Calculated properties

SevenNet-0 (machine-learned potential) run on Ga₂TlCs₃O₆ (#12) finished: ΔHf = -1.24 eV/atom
PET-OMat-S (machine-learned potential) run on Cu3AsSe4 (I-42m), Cd substituting for As, 1 in 4 finished: substitutional energy = -0.48 eV
HSE06 run on AgPt₃Ca₄ (#166), (101̄0)-oriented surface, t_film = 4.3 Å finished: calculated bandgap = 0.00 eV
r2SCAN run on RuCu₃Ag₄Co₄ (#8) finished: density of states within about 0.4 eV of the Fermi energy = 0.566 states/eV per atom, spin polarization near the Fermi level = -44.31 %, largest on-site spin moment = 2.090 μB
r2SCAN run on ordered Sn₃SbTe₀.₅Se₁.₅ (#2), V_Sn[0] defect (next to 3 Sb and 3 Se), supercell of 36 atoms (remark: doubtful: the cells may differ in a second way, such as a distortion that only some of them made, so their differences needn't come from the stated change) finished: mean outward NN displacement Δr around the defect = 0.128 Å, greatest distance moved by any host atom = 0.438 Å
r2SCAN run on Pt₂Ni₂Co (#5) finished: a-axis lattice constant = 4.508 Å, lattice parameter b = 13.15 Å, c lattice constant = 2.665 Å, mass density = 14.77 g/cm³, average nearest-neighbor distance ⟨dNN⟩ = 2.558 Å, mean bond length at the Pt site for 12-fold coordination = 2.630 Å
rev-vdW-DF2 run on MoWTaSi₆ (#107), (110)-oriented surface, t_film = 9.1 Å finished: vacuum work function = 4.58 eV
BEEF-vdW run on ScGe₂ (#63), (001)-oriented surface, t_film = 7.6 Å (remark: doubtful: it includes the strain energy of another functional's geometry) finished: specific surface energy = 1.06 J m⁻²